Calculated properties

MS0 gives AgCdAlTe3 in Cm (-0.8% biaxial strain in the (001) plane) a conduction-band effective mass of 0.11 m₀.